Computed values

Q: What does DFT (r2SCAN) give for V_In^{×} (site 2 of 3) in orthorhombic Al3As8Ga2In3 [P222] (cell size N_atoms = 32)?
A: The average outward relaxation of the first-neighbor shell around the defect is -0.226 Å and the largest atomic shift in the host crystal is 0.226 Å.

Task: estimate the PET-OMAD-S+D3(BJ) (machine-learned potential) result for monoclinic PtS5Se5Sn4 [Cm].
Answer: frequency of the lowest Γ-point optical mode (negative values denote imaginary frequencies) 34.79 cm⁻¹

Q: What does hybrid DFT (HSE06) give for a neutral Sb vacancy (site 1 of 2) in Al6PAs3Sb2 [P3m1] (48-atom cell, from the pure elements) (remark: doubtful: it includes the strain energy of another functional's geometry)?
A: The E_f is 3.2 eV.

Task: estimate the BLYP result for Pb_In in trigonal In2MgRh3 [P-3m1] (1 out of 12).
Answer: density of electronic states g(E) within roughly 0.4 eV on either side of the Fermi level 0.282 states/eV per atom

Q: What does HSEsol give for Au_Al^{×} (site 2 of 3) in tetragonal AgAl4Au3La2 [P-4m2] (cell size N_atoms = 30)?
A: The density of electronic states g(E) within roughly 0.4 eV on either side of the Fermi level is 0.467 states/eV per atom.

Q: What does r2SCAN+SOC give for S_Se in monoclinic Se2Te3Y6 [C2/m] (1 out of 6) (remark: doubtful: it includes the strain energy of another functional's geometry)?
A: The substitutional energy is -0.5 eV.

Task: estimate the MS-PBEl result for tetragonal Cu2V [I4/mmm] (remark: doubtful: it includes the strain energy of another functional's geometry).
Answer: E_f 0.1 eV/atom

Task: estimate the DFT (PBEsol) result for the (100) surface of CaNi3Sb2 [C2/m] (7.1 Å film).
Answer: density of electronic states g(E) within roughly 0.2 eV on either side of the Fermi level 0.824 states/eV per atom